DFT results

r2SCAN with semicore states predicts that an In atom (bonded to 5 O at 2.04 to 2.22 Å) in amorphous InGaZnO_x (In/Ga/Zn molar ratio 2/1/2) (defect-free, quenched sample 5) (remark: such values missed their lab check, which had only other elements; a learned potential made the glass) has a ¹¹⁵In NMR quadrupolar coupling parameter C_Q of 129 MHz. LAK on r2SCAN geometries gives an In atom (bonded to 6 O at 2.10 to 2.27 Å) in amorphous InGaO_x (In/Ga = 2/1) (defect-free, quenched sample 5) (remark: such values missed their lab check, which had only other elements; a learned potential made the glass) a ¹¹⁵In NMR quadrupolar coupling parameter C_Q of 225 MHz. r²SCAN gives an In atom (bonded to 4 O and 1 H; to 5 O without the defect; 1.93 Å from the defect) at an O vacancy holding one H (charge -1; as H on metal; the missing O was bonded to 2 In, 1 Ga and 1 Zn; nearest metals Zn at 2.0 Å, Ga at 2.1 Å, In at 2.3 Å, In at 2.5 Å and In at 3.2 Å) in amorphous In-Ga-Zn oxide (In:Ga:Zn = 3:1:1) (remark: such values missed their lab check, which had only other elements; a learned potential made the glass; it may ionize in a larger cell; metals trap two of the electrons, and in HSE06 such forms are almost never as stable as charge +1) a ¹¹⁵In NMR quadrupolar coupling parameter C_Q of -216 MHz and a η_Q of 0.50. LAK on r2SCAN geometries gives an In atom (neighbours O at 2.06, 2.18, 2.20, 2.20 and 2.31 Å; nearest metal Ga at 2.99 Å; 3.96 Å from the defect) at an O vacancy (charge +2; the missing O was bonded to 3 In and 1 Ga; nearest metals In at 2.3 Å, In at 2.3 Å, Ga at 2.5 Å, In at 2.9 Å and Ga at 3.6 Å) in amorphous InGaO_x (In/Ga = 1/2) (remark: such values missed their lab check, which had only other elements; a learned potential made the glass; includes a lasting rearrangement of the glass) a ¹¹⁵In NMR quadrupolar coupling parameter C_Q of -257 MHz and a η_Q of 0.40. r²SCAN gives an In atom (bonded to 5 O; to 6 O without the defect; 2.47 Å from the defect) at an O vacancy (charge +2; the missing O was bonded to 1 In and 3 Zn; nearest metals Zn at 1.8 Å, In at 2.5 Å, Zn at 2.5 Å, Zn at 2.6 Å and In at 3.3 Å) in amorphous InZnO_x (In/Zn = 1/2) (remark: such values missed their lab check, which had only other elements; a learned potential made the glass; includes a lasting rearrangement of the glass) a ¹¹⁵In NMR quadrupolar coupling parameter C_Q of 80 MHz and a η_Q of 0.59. r²SCAN predicts that an In atom (bonded to 6 O; 3.99 Å from the defect) at interstitial H (charge -1; as a hydroxyl; nearest metals Ga at 2.4 Å, In at 2.7 Å, In at 2.7 Å, In at 2.9 Å and In at 3.1 Å) in amorphous In-Ga-Zn oxide (In:Ga:Zn = 4:1:1) (remark: such values missed their lab check, which had only other elements; a learned potential made the glass; metals trap two of the electrons, and in HSE06 such forms are almost never as stable as charge +1; includes a lasting rearrangement of the glass) has a ¹¹⁵In NMR quadrupolar coupling parameter C_Q of 181 MHz and a η_Q of 0.07. LAK on r2SCAN geometries predicts that an In atom (bonded to 6 O at 2.08 to 2.58 Å) in amorphous InGaZnO_x (In/Ga/Zn molar ratio 2/1/1) (defect-free, quenched sample 8) (remark: such values missed their lab check, which had only other elements; a learned potential made the glass) has a ¹¹⁵In NMR quadrupolar coupling parameter C_Q of 232 MHz. r²SCAN gives an In atom (bonded to 6 O; 3.76 Å from the defect) at interstitial H (charge +1; as a hydroxyl; nearest metals Zn at 2.2 Å, Zn at 2.4 Å, Zn at 2.4 Å, Zn at 2.5 Å and Zn at 3.2 Å) in amorphous InGaZnO_x (In/Ga/Zn molar ratio 2/1/3) (remark: such values missed their lab check, which had only other elements; a learned potential made the glass; includes a lasting rearrangement of the glass) a ¹¹⁵In NMR quadrupolar coupling parameter C_Q of -373 MHz and a η_Q of 0.44. LAK on r2SCAN geometries predicts that an In atom (bonded to 5 O at 2.05 to 2.22 Å) in amorphous InZnO_x (In/Zn = 5/1) (defect-free, quenched sample 7) (remark: such values missed their lab check, which had only other elements; a learned potential made the glass) has a ¹¹⁵In NMR quadrupolar coupling parameter C_Q of -208 MHz. LAK on r2SCAN geometries gives an In atom (bonded to 4 O; to 5 O without the defect; 2.31 Å from the defect) at an O vacancy (charge +2; the missing O was bonded to 3 In and 1 Zn; nearest metals In at 2.3 Å, In at 2.3 Å, In at 2.6 Å, Zn at 2.7 Å and In at 3.3 Å) in amorphous InZnO_x (In/Zn = 2/1) (remark: such values missed their lab check, which had only other elements; a learned potential made the glass; includes a lasting rearrangement of the glass) a ¹¹⁵In NMR quadrupolar coupling parameter C_Q of 217 MHz. LAK on r2SCAN geometries gives an In atom (bonded to 5 O; 2.57 Å from the defect) at interstitial H (charge -1; as a hydroxyl; nearest metals Zn at 2.6 Å, Zn at 2.6 Å, In at 2.6 Å, In at 2.6 Å and Ga at 2.7 Å) in amorphous InGaZnO_x (In/Ga/Zn molar ratio 5/1/3) (remark: such values missed their lab check, which had only other elements; a learned potential made the glass; metals trap two of the electrons, and in HSE06 such forms are almost never as stable as charge +1; includes a lasting rearrangement of the glass; the sign means little, as η is near 1) a ¹¹⁵In NMR quadrupolar coupling parameter C_Q of -180 MHz. r²SCAN predicts that an In atom (bonded to 6 O; to 7 O without the defect; 2.74 Å from the defect) at an O vacancy (charge 0; the missing O was bonded to 4 In; nearest metals In at 1.7 Å, In at 2.3 Å, In at 2.6 Å, In at 2.7 Å and Ga at 2.9 Å) in amorphous InGaO_x (In/Ga = 3/1) (remark: such values missed their lab check, which had only other elements; a learned potential made the glass; it may ionize in a larger cell) has a ¹¹⁵In NMR quadrupolar coupling parameter C_Q of 139 MHz and a η_Q of 0.78. HSE06 on r2SCAN geometries predicts that an In atom (with a share of the trapped electrons; neighbours O at 2.09, 2.13, 2.16 and 2.33 Å; nearest metal In at 3.02 Å; 4.16 Å from the defect) at interstitial H (charge -1; as a hydroxyl; nearest metals Ga at 2.3 Å, In at 2.6 Å, In at 2.7 Å, Ga at 2.7 Å and Ga at 2.7 Å) in amorphous InGaO_x (In/Ga = 1/1) (remark: such values missed their lab check, which had only other elements; a learned potential made the glass; metals trap two of the electrons, and in HSE06 such forms are almost never as stable as charge +1; includes a lasting rearrangement of the glass; the sign means little, as η is near 1) has a ¹¹⁵In NMR quadrupolar coupling parameter C_Q of 210 MHz and a η_Q of 1. LAK on r2SCAN geometries predicts that an In atom (bonded to 6 O; 2.61 Å from the defect) at interstitial H (charge -1; as a hydroxyl; nearest metals In at 2.6 Å, In at 2.7 Å, In at 2.7 Å, In at 2.8 Å and In at 2.9 Å) in In2O3 with an amorphous structure (remark: such values missed their lab check, which had only other elements; a learned potential made the glass; it may ionize in a larger cell; metals trap two of the electrons, and in HSE06 such forms are almost never as stable as charge +1; includes a lasting rearrangement of the glass) has a ¹¹⁵In NMR quadrupolar coupling parameter C_Q of 237 MHz. LAK on r2SCAN geometries gives an In atom (bonded to 6 O at 2.08 to 2.54 Å) in amorphous InGaZnO_x (In/Ga/Zn molar ratio 3/2/1) (defect-free, quenched sample 8) (remark: such values missed their lab check, which had only other elements; a learned potential made the glass) a ¹¹⁵In NMR quadrupolar coupling parameter C_Q of 270 MHz. HSE06 on r2SCAN geometries predicts that an In atom (bonded to 6 O; 3.97 Å from the defect) at an O vacancy (charge +2; the missing O was bonded to 2 In and 2 Ga; nearest metals Ga at 2.2 Å, In at 2.4 Å, In at 2.5 Å, Ga at 3.0 Å and Ga at 3.3 Å) in amorphous InGaZnO_x (In/Ga/Zn molar ratio 2/3/1) (remark: such values missed their lab check, which had only other elements; a learned potential made the glass) has a ¹¹⁵In NMR quadrupolar coupling parameter C_Q of -229 MHz.